DFT results

the study of a defect (r2SCAN, against HSE06's band edges) gives the fluorine interstitial (F_{i}) in FeGeSi30 [P1] a defect's formation energy in mid-gap, under the growth that favours it of 2.05 eV and an interstitial's formation energy in mid-gap, from its element of -2.17 eV.

DD-RSH-CAM, as a correction to r2SCAN+rVV10 gives a (110)-oriented surface of Al2TeSe2 [I4_1md] an ionisation energy by DD-RSH-CAM of 6.29 eV and an electron affinity by DD-RSH-CAM of 2.51 eV.

r²SCAN predicts that W3Nb5 [P4/mmm] has a density of 12.33 g/cm³, an energy above competing phases of 15 meV/atom, a cohesive energy of 7.04 eV/atom and a states at Fermi level of 0.85 per eV per atom.

r²SCAN gives a (301)-oriented surface of Ir4Fe5 [I4/mmm] a work function of 5.1 eV.

r²SCAN predicts that Y17FeZr6O36 [P1] has a density of 5.20 g/cm³, an energy above competing phases of 125 meV/atom and a cohesive energy of 7.14 eV/atom.

HSE06 gives Al2SbP [P-4m2] a volume of 25 Å³/atom.

HSE06 gives ZnPt3O6 [Cmmm] a computed band gap of 1.2 eV.

r2SCAN+rVV10 predicts that TaCd3Hg8Te8S4 [Cm] has a density of 7.18 g/cm³, an energy above competing phases of 197 meV/atom, a cohesive energy of 2.33 eV/atom and a states at Fermi level of 0.16 per eV per atom.

r²SCAN predicts that triiron aluminide [P6_3/mmc] has a volume of 12 Å³/atom.

r2SCAN+rVV10 gives a (010)-oriented surface of CsSb2F7 [C2/c] a surface energy of 0.3 J/m2.

r2SCAN, against HSE06's band edges gives substitutional tungsten on the germanium site (WGe) in BeZnGe2N4 [I-4] a defect's donor level, below the conduction-band bottom of 1.09 eV and a defect's deepest level, from the nearer band edge of 1.77 eV.

HSE06, as a correction to r2SCAN+rVV10 predicts that a (100)-oriented surface of HgLi2SBr2 [Cmc2_1] (remark: from the mean of two faces 0.3 eV apart; about 0.4 eV more on a face of like energy) has an ionisation energy by HSE06 of 7.23 eV and an electron affinity by HSE06 at the most stable face of 2.65 eV.

r2SCAN+D4 predicts that ZrS5 [Cmcm] has a net magnetic moment of 0.0 μB/atom.

HSEsol gives Ag8Mg16Ga7SbTe32 [I-42m] (no spin) a volume of 32 Å³/atom.

r²SCAN gives the (11-24) surface of CaLaIn [P63/mmc] a surface energy of 0.9 J/m2.

r²SCAN gives a (110)-oriented surface of GaAu11Sr [C2/m] an adsorption energy of COOH by r2SCAN of -1.45 eV, an adsorption energy of HCOO by r2SCAN of -1.81 eV and an adsorption energy of COOH less that of HCOO by r2SCAN of 0.363 eV.

HSE06 gives SnZr8Ge7O32 [I-4] a density of 6.14 g/cm³ and an energy above competing phases of 17 meV/atom.

r²SCAN gives CdPd6Ta [P4/mmm] a bulk modulus of 179 GPa.

r²SCAN predicts that a (311)-oriented surface of Zn2Ti4N [Fd-3m] has a surface energy of 2.1 J/m2.

r²SCAN gives KAsClF3 [Pbca] a volume of 19 Å³/atom.

r2SCAN+rVV10 gives the (010) surface of AgSn2Sb3 [Cc] a work function of 4.6 eV.

r²SCAN gives a (211)-oriented surface of Pd2BaP4 [I4/mmm] (remark: on (211), S next to Ba, H to P) a barrier to splitting adsorbed H2S in r2SCAN of 0.38 eV, an energy of H2S's fragments side by side in r2SCAN of -0.13 eV and a transition-state energy for splitting H2S in r2SCAN of -0.106 eV.

r2SCAN+rVV10 predicts that tetraphosphorus hexasulfide [P2_1/m] has a density of 2.23 g/cm³, an energy above competing phases of 15 meV/atom and a cohesive energy of 3.46 eV/atom.

HSEsol predicts that Al8Ga7CuSb16 [P1] has a formation energy of -0.2 eV/atom.